Computed values

- InMg10Tl (C2, No. 5), -2.4% (001) biaxial strain: DFT-r2SCAN volume 21.9 Å^3/atom